Relaxed structures from a DFT study of these cases:
- C on O's site with added F near the interface of amorphous HfO2 on amorphous InGaZnO4
- C on O's site near the interface of amorphous HfO2 on amorphous InGaZnO4

They can include metastable forms and reference structures, such as a clean host or a free molecule. Learned potentials proposed many of the starting structures, and made any amorphous part.

A periodic cell (CGa20Hf40In20O159Zn20, charge -2), relaxed in r2SCAN:
260
Lattice="11 0 0 0 11 0 0 0 26.3517" pbc="T T T"
O 7.858 1.048 0.042
O 6.04 8.38 0.099
In 1.727 9.294 0.229
O 5.165 0.07 0.437
O 4.362 5.691 0.418
Ga 0.841 4.327 0.714
O 3.438 8.248 0.657
O 10.329 5.559 0.837
In 9.517 2.157 0.906
Zn 5.234 2.01 1.008
O 0.235 7.92 1.106
O 7.598 9.786 1.522
Zn 6.968 7.501 1.61
O 7.163 5.427 1.708
In 4.84 9.56 1.818
O 0.742 10.274 1.818
In 1.862 1.033 1.909
In 9.684 9.572 1.853
O 0.717 2.826 1.962
O 1.825 5.354 1.973
Zn 7.278 0.604 2.092
O 3.641 2.146 2.174
Ga 8.985 5.509 2.222
In 3.651 6.57 2.221
O 8.796 7.465 2.249
O 6.636 2.424 2.328
Ga 0.674 6.773 2.49
O 9.281 0.806 2.608
O 9.214 3.653 2.635
O 5.354 7.749 2.79
O 3.194 10.438 2.809
Zn 2.961 3.756 2.925
Zn 6.214 4.194 2.973
O 2.012 7.823 3.125
O 4.501 4.88 3.443
O 5.832 10.863 3.379
O 10.448 5.934 3.612
Ga 1.613 9.608 3.579
Zn 4.216 0.93 3.71
In 0.101 3.846 3.788
Zn 8.175 2.464 3.896
O 10.357 9.281 3.902
O 1.225 0.609 4.069
O 7.664 6.01 4.515
In 9.128 7.613 4.507
In 10.195 0.366 4.596
O 1.986 4.007 4.587
In 5.781 7.213 4.782
Ga 6.834 10.404 4.83
O 7.308 8.679 4.942
O 6.752 3.32 4.984
O 3.666 6.789 4.968
O 8.163 0.718 5.188
O 10.165 2.634 5.172
O 3.728 1.754 5.367
O 2.073 9.42 5.429
In 3.664 4.771 5.591
Ga 7.274 4.835 5.887
In 2.029 0.63 6.087
Zn 5.412 2.194 6.069
Ga 3.013 8.003 6.139
O 5.971 0.115 6.306
O 5.654 5.619 6.344
O 9.947 7.533 6.446
O 10.982 10.751 6.483
O 4.793 8.469 6.684
Zn 0.411 8.809 6.777
Ga 10.635 3.062 6.923
Ga 7.743 0.994 7.077
O 0.107 4.782 7.36
O 8.355 4.921 7.382
O 1.85 7.434 7.428
Ga 9.799 6.106 7.549
Ga 4.915 10.139 7.467
O 1.009 1.946 7.568
O 3.277 4.447 7.636
O 6.471 2.274 7.683
Zn 5.606 6.99 7.747
O 3.171 10.703 7.675
O 9.196 2.185 7.765
O 8.492 10.572 7.98
Zn 1.754 5.609 8.108
In 10.413 0.404 8.439
O 7.234 7.32 8.722
O 0.62 9.526 8.814
In 7.798 3.501 8.919
O 5.782 10.431 9.037
Zn 2.071 2.381 9.103
Ga 2.392 10.037 9.24
Ga 4.212 4.538 9.307
O 4.518 6.479 9.256
O 10.336 6.661 9.29
In 7.63 9.245 9.309
Zn 5.47 1.39 9.432
O 3.938 2.667 9.653
O 6.082 4.511 10.028
Ga 10.971 8.299 10.048
O 3.662 8.959 10.034
O 2.065 0.571 10.136
O 2.428 5.424 10.152
O 7.119 2.036 10.276
O 9.957 0.853 10.409
O 9.079 3.999 10.548
Ga 3.189 7.168 10.542
In 6.351 6.607 10.559
Ga 9.665 5.722 10.748
O 9.379 8.975 10.661
O 1.076 2.902 10.756
O 1.458 8.004 11.124
O 6.54 8.774 11.152
Ga 4.95 9.805 11.175
In 8.123 0.575 11.327
O 5.148 0.627 11.359
Zn 0.564 1.036 11.414
Ga 1.658 4.394 11.612
O 8.211 6.422 11.636
In 3.337 1.608 11.667
Zn 6.59 3.281 11.704
O 0.042 5.422 11.916
O 4.552 6.702 11.895
O 3.439 3.803 12.159
In 9.708 3.244 12.427
In 8.627 8.422 12.576
O 4.265 9.334 12.848
O 1.106 10.418 12.753
O 7.841 2.129 12.883
Ga 4.374 5.166 12.871
Ga 1.292 8.461 13.002
O 6.128 4.5 13.143
O 8.409 10.507 13.098
C 2.104 0.464 13.236
O 10.695 1.658 13.245
O 10.563 7.791 13.397
O 1.174 3.979 13.531
O 2.085 6.754 13.504
Zn 5.543 8.14 13.491
Zn 7.714 5.762 13.627
O 9.387 4.666 13.938
O 7.27 7.607 13.873
Zn 10.368 10.803 13.87
Hf 0.265 5.794 14.053
Zn 3.386 10.357 14.271
Hf 1.48 2.14 14.403
Hf 7.59 0.976 14.671
O 4.213 5.456 14.714
O 1.906 8.852 14.876
O 5.768 2.252 15.092
Hf 3.006 7.096 15.345
O 4.752 8.104 15.33
Hf 5.667 4.229 15.373
O 9.151 10.947 15.455
O 7.325 5.219 15.62
O 0.78 0.315 15.653
O 8.566 2.406 15.733
O 2.988 2.564 15.771
O 1.653 5.586 15.845
O 10.222 6.064 15.838
O 6.324 10.835 15.75
O 0.228 2.818 15.884
Hf 9.166 4.347 16.143
O 3.802 10.56 16.173
Hf 4.62 1.305 16.536
Hf 10.149 1.221 16.647
Hf 5.709 9.145 16.757
Hf 1.176 9.653 16.769
O 7.399 8.114 16.978
O 2.316 7.795 17.196
O 10.707 8.229 17.174
O 5.383 4.292 17.323
Hf 1.784 3.366 17.384
Hf 0.558 6.381 17.43
O 10.84 4.325 17.604
O 8.281 4.69 17.913
O 4.982 7.426 17.917
O 10.426 10.586 17.897
O 5.87 1.486 18.073
Hf 6.665 6.168 18.126
O 3.468 2.31 18.241
Hf 8.95 8.779 18.161
O 9.304 2.004 18.336
O 2.237 10.257 18.306
O 1.015 1.928 18.481
O 2.066 5.13 18.544
O 5.095 9.911 18.623
O 7.919 10.437 18.649
Hf 3.493 8.504 19.026
Hf 5.2 3.251 19.161
O 8.049 7.196 19.202
Hf 9.773 3.832 19.283
O 10.549 6.098 19.303
Hf 2.518 0.849 19.639
Hf 9.577 0.467 19.67
O 5.767 5.338 19.681
O 1.615 7.78 19.721
Hf 6.26 0.245 19.802
O 9.916 8.843 20.009
O 6.809 2.55 20.19
O 4.515 1.286 20.367
Hf 1.35 5.762 20.367
O 8.565 4.813 20.502
O 0.441 0.188 20.582
O 2.93 9.955 20.613
O 0.4 4.016 20.678
O 4.212 7.617 20.679
O 9.618 2.262 20.795
O 4.117 3.841 20.778
Hf 9.223 6.716 20.892
O 8.056 0.205 20.997
Hf 0.727 9.134 21.054
O 2.223 1.997 21.34
O 5.948 9.912 21.48
Hf 4.639 5.726 21.587
Hf 7.553 3.55 21.763
O 0.12 6.991 21.758
Hf 0.338 2.248 21.871
O 7.876 7.816 21.877
O 2.513 5.925 21.979
Hf 4.091 2.337 22.305
O 6.474 5.198 22.268
Hf 4.129 9.221 22.258
Hf 7.863 9.769 22.425
O 2.032 8.683 22.598
O 10.056 9.542 22.563
O 3.987 0.226 22.827
O 8.906 5.573 22.842
O 6.127 2.433 22.867
O 5.055 7.376 23.09
O 4.115 4.288 23.199
O 8.684 2.868 23.309
O 0.574 0.808 23.432
O 0.38 3.401 23.506
Hf 1.492 6.95 23.45
Hf 7.22 6.699 23.559
O 8.493 0.076 24.027
O 7.221 8.739 24.127
O 3.229 2.121 24.274
Hf 9.642 4.424 24.383
Hf 10.377 10.403 24.383
O 6.097 0.296 24.539
O 3.933 9.261 24.496
Hf 7.257 2.004 24.599
O 0.059 6.015 24.593
O 2.923 6.331 24.692
Hf 4.096 0.241 24.859
O 5.867 5.816 24.876
O 0.586 8.613 24.881
Hf 1.169 2.049 24.99
Hf 3.963 4.336 25.167
O 8.47 6.336 25.233
Hf 4.561 7.406 25.315
O 8.181 3.62 25.637
O 5.527 3.037 25.711
Hf 7.24 10.021 25.791
O 10.77 0.786 25.904
O 10.71 3.313 25.907
Hf 10.129 7.264 25.882
O 9.28 9.237 25.912
O 2.218 3.686 25.985
O 2.355 0.381 26.084
Zn 6.783 4.823 26.282

A periodic cell (CGa20Hf40In20O159Zn20, charge -2), relaxed in r2SCAN:
260
Lattice="11 0 0 0 11 0 0 0 26.3517" pbc="T T T"
O 7.874 1.032 0.014
O 6.073 8.377 0.048
In 1.731 9.317 0.226
O 5.175 0.074 0.432
O 4.368 5.713 0.422
Ga 0.847 4.357 0.718
O 3.451 8.276 0.663
In 9.49 2.187 0.905
O 10.329 5.581 0.856
Zn 5.241 2.016 1
O 0.245 7.95 1.095
O 7.594 9.787 1.507
Zn 7.004 7.529 1.575
O 7.183 5.445 1.7
In 4.845 9.589 1.826
In 9.691 9.608 1.849
O 0.746 10.302 1.809
In 1.866 1.054 1.931
O 1.844 5.411 1.933
O 0.768 2.876 1.989
Zn 7.28 0.6 2.08
O 3.663 2.151 2.172
In 3.656 6.614 2.227
O 8.826 7.497 2.234
O 6.685 2.441 2.271
Ga 8.99 5.532 2.263
Ga 0.677 6.797 2.477
O 9.288 0.811 2.589
O 9.23 3.666 2.663
O 5.392 7.774 2.746
Zn 2.932 3.78 2.844
O 3.196 10.454 2.815
Zn 6.219 4.199 2.934
O 2.001 7.856 3.128
O 4.502 4.889 3.38
O 5.837 10.891 3.38
O 10.47 5.958 3.618
Ga 1.604 9.636 3.588
Zn 4.208 0.942 3.726
In 0.108 3.864 3.823
Zn 8.146 2.47 3.875
O 10.389 9.312 3.899
O 1.231 0.624 4.077
O 2.015 4.065 4.531
O 7.736 6.03 4.462
In 9.175 7.647 4.511
In 10.199 0.397 4.602
In 5.846 7.265 4.73
Ga 6.835 10.441 4.839
O 6.712 3.361 4.928
O 3.726 6.87 4.887
O 7.351 8.724 4.926
O 8.158 0.767 5.167
O 10.223 2.615 5.201
O 3.715 1.75 5.378
O 2.103 9.462 5.439
In 3.727 4.836 5.46
Ga 7.304 4.852 5.831
In 2.024 0.644 6.12
Zn 5.372 2.234 6.099
Ga 3.054 8.032 6.109
O 5.965 0.152 6.306
O 5.714 5.702 6.259
O 9.972 7.548 6.457
O 10.976 10.755 6.486
O 4.803 8.539 6.67
Zn 0.451 8.829 6.755
Ga 10.675 3.032 6.96
Ga 7.737 1.037 7.063
O 0.124 4.779 7.261
O 8.354 4.916 7.342
O 1.867 7.438 7.369
O 3.368 4.484 7.45
Ga 9.8 6.079 7.508
Ga 4.903 10.196 7.482
O 6.501 2.336 7.636
O 1.028 1.91 7.653
Zn 5.695 7.057 7.67
O 9.205 2.2 7.78
O 3.163 10.771 7.759
Zn 1.796 5.565 7.938
O 8.468 10.582 7.926
In 10.369 0.4 8.446
O 7.255 7.366 8.717
In 7.778 3.521 8.911
O 0.666 9.593 8.851
Ga 4.255 4.546 9.146
O 4.538 6.513 9.101
O 5.764 10.474 9.054
Zn 2.157 2.267 9.204
O 10.272 6.571 9.262
In 7.614 9.295 9.31
Ga 2.421 10.117 9.345
Zn 5.38 1.393 9.523
O 3.983 2.726 9.509
O 6.095 4.577 9.947
O 2.47 5.33 9.896
Ga 10.934 8.238 9.887
O 3.625 8.986 10.161
O 7.037 2.102 10.3
Ga 3.219 7.11 10.325
O 2.198 0.563 10.429
O 9.879 0.87 10.412
In 6.333 6.64 10.54
O 9.019 3.981 10.582
O 9.384 8.91 10.586
O 0.962 2.911 10.652
Ga 9.686 5.677 10.786
O 1.406 7.629 10.824
O 6.551 8.768 11.152
In 8.014 0.589 11.313
Zn 0.528 1.111 11.348
Ga 4.966 9.776 11.274
O 5.114 0.621 11.416
Ga 1.7 4.392 11.366
O 8.205 6.382 11.643
Zn 6.554 3.385 11.682
O 4.485 6.73 11.745
O 0.087 5.214 11.927
O 3.356 3.959 12.104
In 3.411 1.591 12.178
In 9.709 3.213 12.424
O 0.371 10.271 12.437
In 8.654 8.377 12.505
Ga 1.305 7.923 12.685
O 7.807 2.109 12.924
Ga 4.248 5.321 12.881
C 1.481 9.836 12.873
O 4.446 9.462 13.034
O 6.038 4.543 13.13
O 8.273 10.462 13.075
O 10.764 1.627 13.224
O 10.558 7.47 13.263
O 2.187 6.513 13.491
Zn 7.697 5.747 13.626
O 1.121 3.841 13.766
O 7.358 7.619 13.908
Zn 5.71 8.413 13.876
Zn 10.047 10.878 13.896
O 9.387 4.604 13.967
Zn 3.043 10.35 14.023
Hf 0.288 5.665 14.136
Hf 1.391 2.084 14.51
Hf 7.325 1.004 14.673
O 4.278 5.557 14.747
O 1.802 8.655 15.005
O 5.593 2.244 15.117
O 0.46 0.193 15.445
Hf 5.629 4.24 15.382
Hf 3.049 7.141 15.433
O 8.775 10.895 15.511
O 7.328 5.159 15.609
O 4.774 8.211 15.595
O 8.407 2.394 15.715
O 2.872 2.616 15.844
O 5.97 10.816 15.756
O 1.681 5.614 15.906
O 10.223 6.004 15.891
O 3.121 10.839 15.922
O 0.141 2.689 16.005
Hf 9.138 4.31 16.162
Hf 4.454 1.201 16.531
Hf 9.9 1.136 16.601
Hf 1.245 9.696 16.682
O 7.537 7.817 16.948
Hf 5.993 9.108 17.021
O 10.774 8.228 17.178
O 5.376 4.363 17.345
O 2.418 7.76 17.317
Hf 1.73 3.331 17.487
Hf 0.584 6.383 17.461
O 10.841 4.316 17.656
O 10.306 10.577 17.837
O 5.839 1.524 18.025
O 8.283 4.616 17.952
O 5.173 7.524 18.126
Hf 6.738 6.109 18.173
Hf 8.991 8.675 18.159
O 9.246 1.925 18.35
O 3.429 2.263 18.267
O 7.526 10.09 18.342
O 2.153 10.27 18.344
O 4.867 10.085 18.496
O 2.075 5.096 18.601
O 0.962 1.971 18.7
Hf 3.489 8.526 19.05
Hf 5.188 3.245 19.148
Hf 9.795 3.724 19.299
O 10.566 6.144 19.337
O 8.117 7.151 19.279
Hf 6.255 0.282 19.7
Hf 9.786 0.387 19.693
Hf 2.54 0.824 19.69
O 5.809 5.292 19.737
O 1.628 7.775 19.77
O 9.948 9.072 19.956
O 6.8 2.514 20.18
O 4.529 1.28 20.377
Hf 1.357 5.763 20.395
O 8.607 4.725 20.529
O 2.958 9.933 20.637
O 8.095 0.084 20.735
O 0.562 0.177 20.66
O 0.361 4.05 20.743
O 4.214 7.609 20.713
O 9.701 2.16 20.8
O 4.124 3.836 20.787
Hf 9.239 6.61 20.96
Hf 0.771 9.116 21.089
O 2.255 2.023 21.375
O 5.967 9.938 21.438
Hf 4.642 5.723 21.597
Hf 7.487 3.554 21.764
O 0.119 7.031 21.784
Hf 0.38 2.268 21.905
O 7.919 7.817 21.864
O 2.511 5.92 22.009
Hf 4.098 2.337 22.32
O 6.488 5.221 22.289
Hf 4.167 9.22 22.273
Hf 7.889 9.775 22.341
O 10.077 9.575 22.541
O 2.069 8.681 22.63
O 3.998 0.226 22.834
O 6.127 2.417 22.871
O 8.922 5.609 22.862
O 5.088 7.393 23.113
O 4.135 4.292 23.209
O 8.669 2.915 23.282
O 0.598 0.825 23.454
O 0.38 3.417 23.542
Hf 1.499 6.959 23.481
Hf 7.223 6.738 23.576
O 8.498 0.129 23.94
O 7.262 8.785 24.071
O 3.24 2.128 24.285
Hf 9.657 4.425 24.391
Hf 10.365 10.429 24.372
O 6.099 0.307 24.538
O 3.945 9.267 24.51
Hf 7.273 1.999 24.591
O 0.057 6.025 24.614
O 2.929 6.331 24.701
Hf 4.101 0.246 24.864
O 5.877 5.817 24.881
O 0.581 8.628 24.877
Hf 1.181 2.052 25.024
Hf 3.982 4.343 25.18
O 8.46 6.35 25.249
Hf 4.564 7.406 25.333
O 8.211 3.603 25.65
O 5.548 3.046 25.707
Hf 7.239 10.026 25.768
O 10.759 0.8 25.903
O 10.721 3.327 25.933
Hf 10.123 7.283 25.894
O 9.274 9.262 25.888
O 2.232 3.697 25.998
O 2.359 0.4 26.09
Zn 6.822 4.838 26.273

A periodic cell (CGa20Hf40In20O159Zn20, charge -1, net moment 1 μB), relaxed in r2SCAN:
260
Lattice="11 0 0 0 11 0 0 0 26.3517" pbc="T T T"
O 7.862 1.051 0.052
O 6.053 8.404 0.115
In 1.729 9.326 0.23
O 4.379 5.72 0.444
O 5.182 0.095 0.458
Ga 0.884 4.359 0.72
O 3.44 8.276 0.679
In 9.51 2.193 0.88
O 10.391 5.623 0.901
Zn 5.252 2.035 0.995
O 0.215 7.989 1.12
O 7.636 9.796 1.537
Zn 6.998 7.535 1.611
O 7.197 5.455 1.705
In 4.846 9.584 1.821
O 0.759 10.32 1.849
In 1.895 1.067 1.908
In 9.71 9.6 1.863
O 0.79 2.879 1.997
O 1.858 5.395 1.985
Zn 7.281 0.619 2.066
O 3.678 2.17 2.191
In 3.658 6.614 2.231
O 6.657 2.452 2.33
Ga 9.009 5.545 2.258
O 8.81 7.491 2.311
Ga 0.668 6.797 2.469
O 9.272 0.888 2.648
O 9.248 3.693 2.645
O 5.377 7.775 2.795
O 3.217 10.472 2.832
Zn 2.96 3.786 2.898
Zn 6.214 4.223 2.915
O 1.994 7.857 3.135
O 5.864 10.892 3.39
O 4.522 4.886 3.461
O 10.481 5.964 3.649
Ga 1.627 9.648 3.583
Zn 4.243 0.962 3.72
Zn 8.187 2.47 3.85
In 0.125 3.878 3.799
O 10.36 9.341 3.931
O 1.253 0.666 4.098
O 7.7 6.033 4.524
In 9.16 7.648 4.526
In 10.232 0.418 4.627
O 2.016 4.029 4.59
In 5.817 7.237 4.771
Ga 6.876 10.43 4.828
O 3.694 6.835 4.929
O 6.801 3.311 5.006
O 7.33 8.701 4.971
O 8.211 0.718 5.239
O 10.207 2.677 5.2
O 3.773 1.789 5.388
O 2.101 9.484 5.428
In 3.683 4.822 5.554
Ga 7.303 4.846 5.876
In 2.053 0.681 6.108
Zn 5.479 2.179 6.062
Ga 3.02 8.042 6.096
O 6.003 0.136 6.295
O 5.677 5.636 6.308
O 9.951 7.582 6.473
O 0.012 10.816 6.54
O 4.801 8.485 6.663
Zn 0.419 8.87 6.811
Ga 10.666 3.104 6.946
Ga 7.81 1 7.114
O 0.114 4.832 7.367
O 8.384 4.921 7.369
O 1.855 7.482 7.379
Ga 4.93 10.156 7.436
O 1.048 2.004 7.603
O 3.329 4.533 7.581
Ga 9.794 6.151 7.574
O 6.516 2.272 7.7
Zn 5.623 7.002 7.719
O 3.203 10.753 7.686
O 9.25 2.206 7.795
Zn 1.772 5.66 8.066
O 8.566 10.639 8.091
In 10.482 0.478 8.555
O 7.271 7.289 8.661
O 0.651 9.581 8.845
In 7.833 3.515 8.929
O 5.854 10.421 8.958
Zn 2.011 2.385 9.214
O 4.574 6.506 9.247
In 7.625 9.22 9.249
Ga 4.238 4.581 9.271
O 10.34 6.723 9.295
Ga 2.43 10.103 9.259
Zn 5.581 1.394 9.416
O 3.943 2.722 9.605
O 6.125 4.499 10.001
O 2.444 5.51 10.033
O 3.673 9 10.039
Ga 10.959 8.379 10.082
O 2.062 0.598 10.198
O 7.27 1.99 10.273
O 9.143 4.02 10.492
In 6.368 6.623 10.544
Ga 3.204 7.222 10.525
O 10.18 0.966 10.573
O 9.312 9.02 10.582
Ga 9.688 5.75 10.74
O 1.091 3.036 10.81
O 1.444 7.957 11.105
O 6.537 8.774 11.064
O 5.131 0.652 11.201
Ga 4.984 9.833 11.186
In 8.349 0.711 11.491
In 3.497 1.869 11.622
Ga 1.77 4.562 11.557
O 8.218 6.43 11.575
Zn 6.708 3.286 11.731
Zn 0.779 0.496 11.765
O 0.083 5.372 11.87
O 4.565 6.794 11.863
O 3.502 4.021 12.043
In 10.279 3.199 12.107
In 8.624 8.409 12.537
O 0.123 9.836 12.588
Ga 4.462 5.286 12.882
O 4.378 9.44 12.887
O 7.529 2.01 12.97
Ga 1.031 8.274 13.001
C 2.406 0.808 13.076
O 6.158 4.535 13.126
O 8.109 10.422 13.062
O 10.466 1.545 13.32
O 2.028 6.624 13.437
O 10.381 7.422 13.415
O 1.121 3.816 13.503
Zn 7.836 5.688 13.626
Zn 5.6 8.232 13.581
O 7.273 7.523 13.818
O 9.435 4.486 13.863
Zn 10.102 10.646 13.968
Hf 0.198 5.642 14.095
Zn 3.222 10.37 14.137
Hf 1.283 2.012 14.425
Hf 7.317 0.934 14.673
O 4.232 5.46 14.721
O 1.84 8.791 14.735
O 5.548 2.22 15.125
Hf 2.965 7.078 15.274
Hf 5.67 4.198 15.376
O 4.713 8.111 15.366
O 0.56 0.233 15.535
O 8.846 10.803 15.476
O 7.364 5.126 15.593
O 8.34 2.308 15.761
O 2.753 2.472 15.824
O 1.625 5.581 15.82
O 5.969 10.779 15.751
O 0.013 2.736 15.935
O 10.169 5.952 15.874
Hf 9.159 4.204 16.136
O 3.289 10.61 16.111
Hf 4.428 1.192 16.538
Hf 9.913 1.09 16.581
Hf 1.286 9.689 16.705
Hf 5.785 9.005 16.809
O 7.467 8.013 16.945
O 2.356 7.798 17.143
O 10.757 8.219 17.124
O 5.394 4.305 17.327
Hf 1.699 3.298 17.442
Hf 0.547 6.36 17.409
O 10.844 4.301 17.637
O 8.287 4.605 17.93
O 10.41 10.564 17.866
O 5.792 1.451 18.035
O 5.047 7.388 17.964
Hf 9.007 8.739 18.137
Hf 6.718 6.084 18.156
O 9.284 1.957 18.318
O 3.424 2.268 18.251
O 2.177 10.229 18.379
O 2.069 5.1 18.538
O 5.04 9.914 18.55
O 7.898 10.373 18.586
O 0.983 1.948 18.663
Hf 3.499 8.476 19.026
Hf 5.175 3.204 19.127
O 8.092 7.162 19.202
Hf 9.777 3.776 19.286
O 10.566 6.098 19.309
Hf 6.263 0.239 19.747
Hf 9.62 0.417 19.656
Hf 2.507 0.822 19.685
O 5.814 5.277 19.712
O 1.642 7.748 19.712
O 9.945 8.871 19.992
O 6.796 2.492 20.149
O 4.509 1.258 20.372
Hf 1.362 5.734 20.352
O 8.6 4.779 20.539
O 0.46 0.159 20.629
O 2.949 9.912 20.633
O 0.387 4.014 20.719
O 4.234 7.587 20.679
O 9.631 2.211 20.779
O 4.13 3.817 20.779
O 8.065 0.167 20.939
Hf 9.243 6.697 20.903
Hf 0.764 9.101 21.044
O 2.23 1.984 21.384
O 5.951 9.909 21.454
Hf 4.657 5.701 21.586
Hf 7.511 3.517 21.72
O 0.143 7.004 21.755
Hf 0.338 2.234 21.868
O 7.875 7.819 21.859
O 2.526 5.901 21.976
Hf 4.093 2.32 22.307
O 6.5 5.186 22.287
Hf 4.155 9.207 22.259
Hf 7.869 9.77 22.4
O 2.054 8.666 22.614
O 10.046 9.539 22.576
O 3.999 0.213 22.838
O 6.131 2.402 22.862
O 8.949 5.651 22.872
O 5.076 7.375 23.1
O 4.139 4.279 23.208
O 8.67 2.908 23.273
Hf 1.519 6.933 23.439
O 0.586 0.814 23.455
O 0.373 3.394 23.519
Hf 7.236 6.714 23.556
O 8.495 0.109 24.014
O 7.241 8.75 24.125
O 3.237 2.113 24.285
Hf 9.672 4.425 24.351
Hf 10.38 10.415 24.372
O 3.943 9.261 24.518
O 6.104 0.297 24.554
Hf 7.272 2 24.582
O 0.084 6.019 24.611
O 2.949 6.331 24.7
Hf 4.107 0.241 24.862
O 5.883 5.824 24.89
O 0.595 8.633 24.891
Hf 1.183 2.067 25
Hf 4.005 4.351 25.175
O 8.476 6.339 25.277
Hf 4.573 7.415 25.326
O 8.236 3.596 25.642
O 5.564 3.048 25.706
Hf 7.259 10.026 25.788
O 10.77 0.821 25.921
O 10.745 3.363 25.934
Hf 10.147 7.281 25.877
O 9.287 9.255 25.91
O 2.26 3.694 26.003
O 2.368 0.395 26.11
Zn 6.884 4.87 26.252
